Computed values

LaCuAu2 in Cmcm was studied in DFT-PBEsol, where its E_form equals -0.47 eV atom⁻¹.